Computed values

DFT (r2SCAN) predicts that an O atom (bonded to 2 Hf at 2.08 to 2.10 Å and 2 Mo at 2.15 to 2.23 Å; 2.9 Å from the defect's centre; 1.8 Å into the monoclinic HfO2(010) from the electrode's outer plane) at N on O's site (1.4 Å outside the electrode's outer plane) in a stack of Mo(110)/monoclinic HfO2(010)/Mo(110) stack (remark: one small model of the interface) has a ground-state net Bader charge on the oxygen atom of -1.33 e and an occupancy gain of the atom carrying the core hole (states within about ±1 eV of E_F) of -0.02.